crystal; space group; theory; result
Nb3MnRh4; Pmma; r2SCAN meta-GGA; "electrons per atom (filled shells, Nb 4d) 4.1; band centre from the Fermi level (filled shells, Nb 4d) -2.69 eV; electrons per atom (filled shells, Mn 3d) 5.5; band centre from the Fermi level (filled shells, Mn 3d) -3.07 eV; electrons per atom (filled shells, Rh 4d) 8.2; band centre from the Fermi level (filled shells, Rh 4d) -3.04 eV"
Ac2TcO5; I4/m; r2SCAN meta-GGA; "electrons per atom (filled shells, Ac 6d) 1.0; band centre from the valence band top (filled shells, Ac 6d) -3.08 eV; electrons per atom (filled shells, Ac 5f) 0.4; band centre from the valence band top (filled shells, Ac 5f) -2.39 eV; electrons per atom (filled shells, Tc 4d) 4.9; band centre from the valence band top (filled shells, Tc 4d) -4.00 eV"
Y4CuZn2Al; R-3m; r2SCAN meta-GGA; "electrons per atom (filled shells, Y 4d) 2.3; band centre from the Fermi level (filled shells, Y 4d) -1.85 eV; electrons per atom (filled shells, Cu 3d) 9.7; band centre from the Fermi level (filled shells, Cu 3d) -3.10 eV; electrons per atom (filled shells, Zn 3d) 9.9; band centre from the Fermi level (filled shells, Zn 3d) -7.26 eV"
Y2Rh5InGa2; P4/mbm; r2SCAN meta-GGA; "electrons per atom (filled shells, Y 4d) 1.9; band centre from the Fermi level (filled shells, Y 4d) -2.65 eV; electrons per atom (filled shells, Rh 4d) 8.4; band centre from the Fermi level (filled shells, Rh 4d) -2.25 eV; electrons per atom (filled shells, In 5s) 1.1; band centre from the Fermi level (filled shells, In 5s) -6.06 eV"
Cs2LaYSe4; P2/m; r2SCAN+rVV10; "electrons per atom (filled shells, Cs 5p) 6.0; band centre from the valence band top (filled shells, Cs 5p) -8.07 eV; electrons per atom (filled shells, La 5d) 1.7; electrons per atom (filled shells, La 4f) 0.2; band centre from the valence band top (filled shells, La 4f) -0.70 eV; electrons per atom (filled shells, Y 4d) 1.7"
Ca2PtGa10; I4/mmm; r2SCAN meta-GGA; "electrons per atom (filled shells, Pt 5d) 8.9; band centre from the Fermi level (filled shells, Pt 5d) -4.15 eV; electrons per atom (filled shells, Ga 4s) 1.1; band centre from the Fermi level (filled shells, Ga 4s) -6.80 eV; electrons per atom (filled shells, Ga 4p) 2.3; band centre from the Fermi level (filled shells, Ga 4p) -3.69 eV"
InNbO4; Pnc2; r2SCAN meta-GGA; "electrons per atom (filled shells, In 5s) 0.5; band centre from the valence band top (filled shells, In 5s) -4.80 eV; electrons per atom (filled shells, In 5p) 0.7; band centre from the valence band top (filled shells, In 5p) -3.24 eV; electrons per atom (filled shells, Nb 4d) 2.5; band centre from the valence band top (filled shells, Nb 4d) -3.46 eV"
ScPd9In2; P4/mmm; r2SCAN meta-GGA; "electrons per atom (filled shells, Sc 3d) 1.7; band centre from the Fermi level (filled shells, Sc 3d) -2.45 eV; electrons per atom (filled shells, Pd 4d) 9.3; band centre from the Fermi level (filled shells, Pd 4d) -2.54 eV; electrons per atom (filled shells, In 5s) 1.1; band centre from the Fermi level (filled shells, In 5s) -5.76 eV"
YMgPd4Ga2; R-3m; r2SCAN meta-GGA; "electrons per atom (filled shells, Ga 4p) 2.4; band centre from the Fermi level (filled shells, Ga 4p) -3.18 eV"
AgPbRhF6; P42nm; r2SCAN meta-GGA; "electrons per atom (filled shells, Rh 4d) 7.1; band centre from the valence band top (filled shells, Rh 4d) -2.01 eV; electrons per atom (filled shells, F 2p) 5.6; band centre from the valence band top (filled shells, F 2p) -4.68 eV"
Bi2CuAlS5; Cmc21; r2SCAN meta-GGA; "electrons per atom (filled shells, Bi 6s) 1.9; band centre from the valence band top (filled shells, Bi 6s) -11.13 eV; electrons per atom (filled shells, Bi 6p) 2.2; electrons per atom (filled shells, Cu 3d) 9.7; band centre from the valence band top (filled shells, Cu 3d) -1.97 eV; electrons per atom (filled shells, Al 3p) 1.7"
Ca2Pd4ZnSi3; P-4m2; r2SCAN meta-GGA; "electrons per atom (filled shells, Pd 4d) 9.4; band centre from the Fermi level (filled shells, Pd 4d) -3.92 eV; electrons per atom (filled shells, Zn 3d) 10; band centre from the Fermi level (filled shells, Zn 3d) -7.56 eV; electrons per atom (filled shells, Si 3p) 3.2; band centre from the Fermi level (filled shells, Si 3p) -3.25 eV"
YPtZn; P-62m; r2SCAN meta-GGA; "electrons per atom (filled shells, Y 4d) 2.2; band centre from the Fermi level (filled shells, Y 4d) -2.82 eV; electrons per atom (filled shells, Pt 5d) 9.1; band centre from the Fermi level (filled shells, Pt 5d) -3.59 eV; electrons per atom (filled shells, Zn 3d) 10; band centre from the Fermi level (filled shells, Zn 3d) -7.32 eV"
Sr2ZnGaN; P21/m; r2SCAN meta-GGA; "electrons per atom (filled shells, N 2p) 4.8; band centre from the Fermi level (filled shells, N 2p) -1.92 eV"
Mg14ZnAl; P4/mmm; r2SCAN meta-GGA; "electrons per atom (filled shells, Zn 3d) 10; band centre from the Fermi level (filled shells, Zn 3d) -7.39 eV; electrons per atom (filled shells, Al 3p) 3.7; band centre from the Fermi level (filled shells, Al 3p) -2.58 eV"
BaSrZnSe3; Pnma; r2SCAN+rVV10; "electrons per atom (filled shells, Ba 5p) 6.0; band centre from the valence band top (filled shells, Ba 5p) -12.41 eV; electrons per atom (filled shells, Zn 3d) 10; band centre from the valence band top (filled shells, Zn 3d) -6.34 eV; electrons per atom (filled shells, Se 4p) 5.4; band centre from the valence band top (filled shells, Se 4p) -1.61 eV"